Calculated properties

With r2SCAN on HSE06 geometries, we obtain for B on Si's site next to S on O's site in alpha-quartz SiO2 (space group P3221) (charge +2, spin 1/2, about C1 symmetry, nucleus: O with 1 B at 1.33 Å and 1 Si at 1.65 Å, 2.96 Å from the atom with the most spin) (remark: in a test radical the isotropic part was over 25% off the all-electron value) an isotropic ¹⁷O hyperfine coupling a of -9.63 MHz and an axial ¹⁷O hyperfine coupling b (A∥ = a + 2b) of -3.42 MHz.